Computed values

Task: estimate the CCSD(T)//PBE0-D3(BJ) result for the gas-phase reaction GaH2(NEt2) → GaH2 + NEt2 (remark: not checked against measurements).
Answer: enthalpy of bond dissociation at 298 K 345.8 kJ/mol

Q: What does optB88-vdW//rev-vdW-DF2 give for SiBr3Cl adsorbed on Si-terminated tetragonal WSi2(112) (remark: the same calculation in rev-vdW-DF2 missed its lab check)?
A: The E_ads (negative if bound) is -0.64 eV and the formation energy w.r.t. HCl(g) + SiH4(g) + HBr(g) + H2(g) is -3.76 eV.

Task: estimate the r²SCAN result for an extra Ni atom in amorphous SiO2 (charge +2, mean over cells' lowest sites) (remark: a learned potential made the glass).
Answer: QTAIM charge of Ni 1.36 e and total magnetisation 2 μ_B

Task: estimate the transition-state theory on HSE06-D3(BJ)//r2SCAN+rVV10 result for the reaction N-H* + MoCl5 → N-MoCl4* + HCl at a full inhibitor layer of trichloro(propyl)silane (bound by Si(nPr)Cl3 + H* → SiC3H7Cl2* + HCl; 2.6 per nm²) on non-crystalline Si3N4 with 4.3 surface NH2 and 4.3 surface NH per square nanometer (1.16 nm² surface unit cell, gas-phase pressure of 10 Pa) (remark: not checked against measurements; from a constrained structure, not a true saddle; its edge-sharing tetrahedra may be unusually reactive; its electronic state is in doubt; one patch of a glass that a learned potential made; the slab has a lower form; with estimated vibrations).
Answer: activation energy for reaction out of the adsorbed state from the Arrhenius equation at 400 °C 1.56 eV and log10 of the first-order rate constant for reaction of the adsorbed species, in s⁻¹, at 400 °C -1.0

Task: estimate the r2SCAN molecular dynamics result for one impact of a neutral 8 eV He atom on W(100) without adsorbates (incidence along the surface normal, impact parameter 1.36 Å with respect to first-layer W and 1.23 Å with respect to W at 1.5 Å depth, surface temperature 0 K, depth counted downward from the top host atom) (remark: one trajectory, not a mean).
Answer: substrate kinetic energy E_k at 0.7 fs 0.00 eV, substrate kinetic energy E_k at 4 fs 0.00 eV, substrate kinetic energy E_k at 7.3 fs 0.00 eV, substrate kinetic energy E_k at 10.8 fs 0.00 eV, substrate kinetic energy E_k at 14.6 fs 0.01 eV and substrate kinetic energy E_k at 19.1 fs 0.07 eV

Q: What does ωB97M-V//ωB97X-D3(BJ) give for the gas-phase reaction Ru(chd)(CO)2 + Si(CH3)(OSiH3)3 → Ru(Si(OSiH3)3)(CH3)(chd)(CO)2 (second reactant: a molecular model of a methyl; surface modeled: a low-k organosilicate; chd: 1,3-cyclohexadiene)?
A: The Eckart transmission coefficient for the highest-energy transition state at 100 °C is 1, the Eckart transmission coefficient for the highest-energy transition state at 200 °C is 1, the Eckart transmission coefficient for the highest-energy transition state at 300 °C is 1 and the Eckart transmission coefficient for the highest-energy transition state at 400 °C is 1.

Task: estimate the transition-state theory on r2SCAN+rVV10 result for the reaction O-[C4H12NSi]* + HfCl4 → O-HfCl3* + [C4H12NSi]Cl at a full inhibitor layer of bis(dimethylamino)dimethylsilane (bound by SiMe2(NMe2)2 + H* → SiC4H12N* + C2H7N; 1.8 per nm²), less one molecule per cell, on OH-terminated amorphous Al2O3 (7.2 OH nm⁻²) (1.11 nm² surface unit cell, gas-phase pressure of 10 Pa) (remark: not checked against measurements; an unconfirmed saddle; one patch of a glass that a learned potential made; the slab has a lower form; with estimated vibrations).
Answer: log10(net TOF / s⁻¹) at 150 °C, without competing reactions -19.2, log10(net TOF / s⁻¹) at 250 °C, without competing reactions -13.1 and log10(net TOF / s⁻¹) at 350 °C, without competing reactions -8.8

Task: estimate the r2SCAN+rVV10 result for a C atom (bonded to 3 F and C) of intact adsorbed CF3COOH on hydroxyl-covered monoclinic HfO2(-111) with OH densities of 2.3 nm⁻² (terminal) and 2.3 nm⁻² (bridging) (at a coverage of 0.76/nm²) (remark: at best metastable, as a reacted form is lower; a bond of the surface opens).
Answer: C–F bond length 1.34 Å, C–C bond length 1.55 Å and vertical offset Δz from the highest non-H atom of the pre-adsorption surface 1.6 Å